DFT results

Task: estimate the RPBE ΔSCF on r2SCAN+rVV10 geometries result for a surface Ir atom (bonded to 9 Ir, and to Cl of the adsorbate; 1.2 Å below the adsorbate-free surface's top heavy atom) beside intact adsorbed HCl on Ir(111) surface with a 1/4 ML (2×2) oxygen overlayer in fcc hollow sites (0.98 nm⁻² coverage) (remark: at best metastable, as a reacted form is lower).
Answer: Ir 4f7/2 BE (vs. EF, one-point calibration to experiment) 60.34 eV and Ir 4f7/2 CLS relative to the substrate component -0.47 eV